crystal; symmetry; system; measured; theory; remark; result
Hf2InC; R3m; -; Hf2InC (211 MAX phase, P63/mmc): band gap 0 eV (a metal, no gap); HSE03; -; theoretical energy band gap 0.0 eV
LaBrI2; P21/m; -; -; optB88-vdW; doubtful: it includes the strain energy of another functional's geometry; formation energy -2.1 eV atom⁻¹
Cd3S2Se; Pmn21; -; -; AM05; -; theoretical lowest direct band-gap energy E_dir 0.729 eV
Pd3Cu; P6_3/mmc; -; -; EAM (force field); -; "elastic modulus C44 35.15 GPa; Poisson's ratio from the Hill-averaged bulk and shear moduli 0.375; v_L (polycrystal) 4.611 km s⁻¹; aggregate shear-wave velocity V_S 2.063 km s⁻¹; Debye temperature Θ_D from the average sound velocity 286.2 K"
ordered KNa0.5Li0.5S; P-4m2; -; -; GGA-PBEsol; -; "elastic modulus C33 43.88 GPa; elastic modulus C44 13.68 GPa; Poisson's ratio from the Hill-averaged bulk and shear moduli 0.275; v_L (polycrystal) 4.863 km s⁻¹; aggregate shear-wave velocity V_S 2.710 km s⁻¹; Debye temperature Θ_D from the average sound velocity 314.7 K"
TiTaSb; I4/mmm; -; -; SevenNet-0 (machine-learned potential); -; formation energy -0.3 eV atom⁻¹
VPd7; Fm-3m; -; -; HISS; -; lowest zone-centre optic mode frequency (negative when imaginary) 95.06 cm^-1
beta1-trinickel silicide; -; -; -; GGA-PBEsol; -; V/N 10 Å³/atom
Y2RuCoZn; Imm2; -; -; r²SCAN; -; formation energy -0.3 eV atom⁻¹
In2AlGaSe4; P1; +1.6% biaxial strain in the (001) plane; -; HSE; -; theoretical energy band gap 0.9 eV
AlCu; P6/mmm; -; -; EAM (force field); without LO-TO splitting; maximum zone-center phonon frequency (no LO-TO splitting) 377 cm^-1
Co2HfSi2; I4/mmm; +3% isotropic strain within the (100) plane; -; PET-MAD-S 1.6 (machine-learned potential); -; V/N 14 Å³/atom
Ti3ReNi2; P4/mmm; ε_[100] = -3%, uniaxial; -; GGA-PBEsol; without LO-TO splitting; maximum zone-center phonon frequency (no LO-TO splitting) 295 cm^-1
C2H3AgClN; P2_1/m; -; -; r²SCAN+D3(BJ); -; "calculated density 2.901 g/cm³; mean nearest-neighbour distance 1.386 Å; a-axis lattice constant 3.768 Å; b lattice parameter 6.218 Å; cell parameter along the c axis 9.073 Å; lattice parameter β (conventional cell) 96.82 degrees"
Cs2AgScCl6; Fm-3m; -; -; r²SCAN; without LO-TO splitting; maximum zone-center phonon frequency (no LO-TO splitting) 297 cm^-1
ordered Zn0.5Hg0.5InF5; P-1; -; -; r²SCAN; doubtful: the cell and its end members may not have kept one structure; mixing energy relative to ZnInF5 and HgInF5 in the C2/c structure 25.24 meV per atom
Pt9CdIn2; P-3m1; -; -; HSEsol+SOC; -; theoretical energy band gap 0.0 eV
PtAg; P6_3/mmc; -; -; BLYP; -; V/N 18 Å³/atom
ordered RbIn2I0.5Cl0.5Br2; Cmmm; -; -; GGA-PBEsol; -; formation energy -1.0 eV atom⁻¹
LaPdMnGe2; I-4m2; +1% biaxial strain in the (110) plane; -; LDA; -; magnetic moment 0.7 μB per atom
Ti5MoCo4; P4/mmm; -0.75% isotropic strain within the (110) plane; -; EAM (force field); without LO-TO splitting; maximum zone-center phonon frequency (no LO-TO splitting) 281 cm^-1
InBPAs; Pmm2; -; -; LDA; -; "aggregate shear-wave velocity V_S 2.875 km s⁻¹; Debye temperature Θ_D from the average sound velocity 363.7 K"
Rb2MgZnSTe2; Cm; on the lattice of K2MgZnSTe2; -; GGA-PBEsol; without LO-TO splitting; maximum zone-center phonon frequency (no LO-TO splitting) 397 cm^-1
MoGaOCl4; C2; -; -; r²SCAN+rVV10; doubtful; electron band mass 2.01 m_e